[r²SCAN] NiPd2Zn (space group Fm-3m), (211) surface: surface energy = 1.71 J/m²
[r2SCANh] SrCa2LaMnFeNb2O12 (space group Cc) (remark: the magnetic order is undecided): largest atomic moment = 4.02 μB
[r²SCAN] cubic Zr15N16 (space group Im-3m): density = 6.92 g/cm³, energy above competing phases = 18 meV/atom, cohesive energy = 7.13 eV/atom, states at Fermi level = 0.31 per eV per atom
[PBEsol+DMFT at 600 K with a fixed double counting, paramagnetic] tetragonal Hf2Ni9Sn (space group P4/mmm), double counting: fixed, bands: pbesol, kelvin: 600: paramagnet's gap by DMFT = 0.0 eV, mass enhancement by DMFT = 1.24, electronic heat capacity coefficient γ by DMFT, per formula unit = 5.4 mJ/(mol K²), paramagnet's largest lasting local moment along one axis by DMFT = 0.04 μB, largest instantaneous local moment along one axis by DMFT = 1.01 μB
[r²SCAN] MoSi2-type OsAl2: volume = 13.8 Å³ per atom
[r2SCAN+rVV10] trigonal NiTiTe4 (space group P-3m1): formation energy = -0.52 eV per atom
[HSE06] Ta3N5 (space group Cmcm): theoretical band gap = 2.27 eV
[r²SCAN] orthorhombic FeNi2Ge3 (space group Pnma), (0 1 1) surface: work function = 4.75 eV